## Co2TaMg (space group Fm-3m), using the MgTaIr2 cell parameters
r2SCAN meta-GGA results
magnetic moment per atom: 0.26 μB per atom

## GaRu2YC (space group Cmcm)
PET-OMat-S (machine-learned potential) results
formation enthalpy: -0.41 eV atom⁻¹

## Bi2RuZr3Hf3 (space group P-62m)
DFT (PBEsol) results
volume: 21.6 Å^3/atom

## Mo5W4Nb (space group P4/mmm)
PET-OMat-S (machine-learned potential) results
remark: without LO-TO splitting
highest-frequency Γ mode without LO–TO splitting: 263 cm⁻¹

## InNaCs2F6 double perovskite
G0W0+BSE results
Eb (lowest direct exciton): 2.266 eV
energy of the lowest optically active exciton: 7.402 eV
refractive index at 589 nm including excitonic effects: 1.500

## CuRh2NbTi (space group Ama2)
r2SCAN meta-GGA results
computed energy band gap: 0.00 eV

## ZnIn5 (space group Pmma)
HSE06 hybrid DFT results
mean density of states in a window of roughly ±0.4 eV centred on EF: 0.381 states/eV per atom

## HgPb3Se2Te2 (space group R3m)
r²SCAN+rVV10 results
remark: doubtful: it includes the strain energy of another functional's geometry
formation enthalpy: -0.44 eV atom⁻¹

## ZnLiCa2Ba2 (space group Amm2)
HSE06 hybrid DFT results
remark: doubtful: it includes the strain energy of another functional's geometry
formation enthalpy: -0.04 eV atom⁻¹

## bismuth monotelluride (BiTe) (space group Fm-3m)
N12-SX results
computed energy band gap: 0.00 eV

## Cu3BS4 (space group I-42m)
DFT (PBEsol) results
mean density of states in a window of roughly ±0.2 eV centred on EF: 0.585 states/eV per atom

## titanium monosilicide (TiSi) (space group Cmmm)
PET-OMat-S (machine-learned potential) results
volume: 14.6 Å^3/atom

## Al3BNP3 (space group Cm), +1% equibiaxial strain in (010)
r2SCAN meta-GGA results
distance from boron to the furthest atom in its first coordination sphere: 1.631 angstrom
strain component in the direction normal to (010): -0.531 %

## PtSnZrS6 (space group P3m1), +1% equibiaxial strain in (0001)
revTPSS results
computed direct band gap: 1.301 eV

## CrB-type manganese monoboride
HISS results
mean density of states in a window of roughly ±0.2 eV centred on EF: 0.229 states/eV per atom
spin polarization P close to the Fermi level: -14.91 %
highest spin moment of any atom: 2.878 μB

## CoIr2Mo (space group Amm2)
vdW-DF2 results
magnetic moment per atom: 0.17 μB per atom